formula  theory  remark  vacuum work function of the electrode cleaved from the insulator [eV]
largely disordered BaW on amorphous ZrO2 with 7 O/nm² between them  DFT (r2SCAN)  a learned potential made the glass  2.594